First-principles data

DFT-HSE06 run on monoclinic hafnium zirconate (Pc, No. 7), Sc_Hf-Sr_Hf complex, modeled as an ordered alloy finished: metastable (-/2-) thermodynamic transition level above the valence band edge = 1.80 eV, metastable (-/2-) thermodynamic transition level below the conduction band edge = 3.78 eV, metastable (2-/3-) thermodynamic transition level above the valence band edge = 1.40 eV, metastable (2-/3-) thermodynamic transition level below the conduction band edge = 4.19 eV
DFT-HSE06 run on monoclinic hafnium dioxide, S_O-Zr_Hf complex finished: metastable (2+/+) thermodynamic transition level above the valence band edge = 2.53 eV, metastable (2+/+) thermodynamic transition level below the conduction band edge = 3.16 eV, metastable (+/0) thermodynamic transition level above the valence band edge = 1.53 eV, metastable donor ionization energy (+/0) = 4.16 eV